Computed values

orthorhombic Sb2Se3 [Pnma, orthorhombic], Li_i center, atoms exchanged with reservoirs of the pure elements / r2SCAN+rVV10 with HSE06 band edges (remark: a lower state may be missing; not checked against measurements) / formation energy for EF in the middle of the band gap -1.58 eV / most stable charge state with the Fermi level at midgap 1 e
InGaZnO4:Sc (R3m) at a doping concentration of 7.7×10²⁰ cm⁻³ (6.25% of Zn replaced), crystalline, separate Ga and Zn layers, periodic dopants (q = 0), undoped r2SCAN cell, w/o SOC / r2SCAN meta-GGA (remark: not checked against measurements) / folding-corrected band slope dE/dk at the Fermi surface relative to the undoped band's 0.99 / Fermi-surface spectral weight of the unfolded band 99 % / Sc character of the band at the Fermi surface 0.4 % / fraction of the band on the replaced host atom prior to doping, at the Fermi surface 0.5 %
gaseous CoH(PF3)4, 10 Pa diluted in 100 Pa N2 / unimolecular rate theory on ωB97M-V//PBE0-D3(BJ) (remark: this method missed its lab check on main-group rates) / log10 of an upper bound on the summed rates of all one-step unimolecular decomposition channels in s⁻¹ at 200 °C -0.3
monoclinic ZrO2, (Al_Zr + Cl_O) complex, most stable geometry for each charge state / DD-r2SCAN (remark: not checked against measurements) / lowest principal value of the force dipole tensor at defect charge q = 0 (positive when it dilates the crystal) -5.9 eV / intermediate principal elastic dipole component, charge 0 (sign convention: positive = expansive) 6.5 eV / elastic dipole tensor, max. principal value (q = 0, > 0 for expansion) 14.7 eV
gaseous V(tBu)Cl3, name: (tert-butyl)trichlorovanadium / binary-encounter-Bethe (BEB) theory on G0W0 levels//ωB97X-D3(BJ) (remark: not checked against measurements) / total electron-impact ionization cross section Q_ion(10 eV) 0.0585 Å² / total electron-impact ionization cross section Q_ion(12 eV) 0.565 Å² / total electron-impact ionization cross section Q_ion(15 eV) 3.49 Å² / total electron-impact ionization cross section Q_ion(20 eV) 9.36 Å² / total electron-impact ionization cross section Q_ion(30 eV) 17.5 Å² / total electron-impact ionization cross section Q_ion(50 eV) 24.1 Å²
amorphous In-Zn oxide (In:Zn = 5:1), O atom (bonded to 4 In; 2.44 Å from the defect) at an O vacancy holding one H (charge +1; as H on metal; the missing O was bonded to 4 In; nearest metals In at 2.0 Å, In at 2.4 Å, In at 2.5 Å, In at 2.7 Å and Zn at 3.1 Å) / r2SCAN meta-GGA (remark: not checked against measurements; a learned potential made the glass; without the cell's charged background, about 0.2 eV higher per unit of positive charge; with the core hole its sign may differ) / initial-state contribution to the O 1s binding energy shift from the average over O atoms in the defect-free film 0.19 eV / initial-state O 1s core-level binding energy shift relative to the same atom in the defect-free structure 0.43 eV
adlayer of CHC on the Al-terminated (110) facet of ZrAl3 in the D0₂₃ structure, supercell area of 1.47 nm² / optB88-vdW//rev-vdW-DF2 (remark: not checked against measurements) / ΔEf per adsorbate at 0.7 nm^-2 vs. CH4(g) and H2(g), mean 3.01 eV / ΔEf per adsorbate at 2.7 nm^-2 vs. CH4(g) and H2(g), mean 2.87 eV / ΔEf per adsorbate at 4.1 nm^-2 vs. CH4(g) and H2(g), mean 2.87 eV
antipolar Pbca-HfO2 with 3.12% of the host cations replaced by scandium and 3.12% by vanadium, fully relaxed, single Hf30ScVO64 SQS / r2SCAN meta-GGA (remark: not checked against measurements) / relative energy (polar Pca2_1 phase = 0) -7.8 meV per formula unit
layered hexagonal (held flat) ZnO with Ca on 8.33% of the cation sites, clamped to the wurtzite phase's (0001) plane at -2% biaxial strain, one quasi-random Zn44Ca4O48 cell / r2SCAN meta-GGA (remark: not checked against measurements) / unit-cell parameter a 3.216 angstrom / unit-cell edge c 5.399 angstrom
single Pb atom on freestanding 1H-phase MoS2 monolayer with both S atoms removed from each of two neighbouring columns, adatom at its adsorption site, supercell with 77 sheet atoms / r2SCAN+rVV10 / energy of the highest occupied state referenced to the atom-side vacuum level -5.60 eV / lowest unoccupied eigenvalue aligned to the electrostatic vacuum potential on the atom's side -5.01 eV
amorphous indium zinc oxide with an atomic In:Zn ratio of 2:1, O atom (bonded to 2 In and 1 Zn; 2.82 Å from the defect) at an O vacancy with one H 3.7 Å away (charge -1; as H on metal; the missing O was bonded to 1 In and 2 Zn; the metals nearest to the vacant site are Zn at 1.7 Å, In at 1.8 Å, Zn at 1.8 Å, Zn at 3.0 Å and In at 3.4 Å) / r2SCAN meta-GGA (remark: such values missed their lab check; a learned potential made the glass; it may ionize in a larger cell; metals trap two of the electrons, and in HSE06 such forms are almost never as stable as charge +1) / ¹⁷O quadrupolar coupling constant C_Q 5.27 MHz / EFG tensor asymmetry 0.36
interstitial O near the interface of HfO2 on GaN(0001), 0.5 Å into the GaN from interface 1, the Ga face, (0001), of GaN against HfO2, bonded to 4 Ga at charge +1, bonded to 1 Ga + 1 Hf + 1 N at charge 0, Fermi level at the VBM of GaN, against O2 molecules / HSE06 hybrid DFT (remark: one site in one model; not checked against measurements) / formation energy of the defect with charge q = 0 0.66 eV
SiHOCH(CH3)2* → SiOCH(CH3)2* + H* on Si/Ti-terminated Ti5Si3(0001) / harmonic transition-state theory on RPBE//rev-vdW-DF2 (remark: the program warned about an electronic state; the barrier may be too low, as DFT didn't follow the whole path) / base-10 logarithm of the forward reaction rate constant in s⁻¹ at 200 °C 5.4 / base-10 logarithm of the forward reaction rate constant in s⁻¹ at 300 °C 6.8 / base-10 logarithm of the forward reaction rate constant in s⁻¹ at 400 °C 7.7 / 300 °C reverse rate constant per site at unit coverages, log10(k/s⁻¹) 1.8
dissociation of adsorbed Al(Me-amd)(CH3)2 into adsorbed Al(CH3)2 and adsorbed Me-amd on the Al/Sc-terminated (111) surface of Al3Sc, Me-amd: N,N'-dimethylacetamidinate / harmonic transition-state theory on rev-vdW-DF2 (remark: this method missed its lab check on barriers) / common logarithm of the reaction probability per molecule striking the surface from the gas at 300 °C -0.6
Mo-O bond breaking by HF(aq) in MoO3 modeled as a MoO2(OH)-OMoO2OH cluster, plus 2 explicit H2O, etchant conc. 1 M, route beginning with attachment of the incoming group to the metal / B3LYP-D4/C-PCM (remark: this method missed its lab check; the metal has fewer neighbors than in many solids, so may react far more easily than its film; the metal may hold too few waters; ωB97M-V's barriers on metals are below measured ones; forms with a further bridge, which can be much lower, were left out) / Gibbs free energy rise ΔG (25 °C, between the two barrier-defining points of ωB97M-V) 53.7 kJ/mol
α-Al2O3 [R-3c, rhombohedral], (Ca_Al + Zr_Al) complex, charge -1, spin 1/2, about C3 symmetry, nucleus: O with 4 Al at 1.83 to 1.99 Å, 4.36 Å from the atom with the most spin, mean of 3 alike / r2SCAN on HSE06 geometries (remark: in a test radical the isotropic part was over 25% off the all-electron value) / ¹⁷O Fermi contact term -1.16 MHz / anisotropic part b of the ¹⁷O hyperfine interaction (A∥ = a_iso + 2b) -0.22 MHz